## missing gallium atom near the interface of amorphous Al2O3 grown on amorphous InGa3Zn2O8, within non-crystalline InGa3Zn2O8, 2.2 Å from interface no. 1
HISS results
remark: one site in one model; includes a wider rearrangement of the stack; the same calculation in HSE06 missed its lab check
transition level above valence band of amorphous InGa3Zn2O8 (+1/0): 1.54 eV
transition level above valence band of amorphous InGa3Zn2O8 (0/-1): 2.00 eV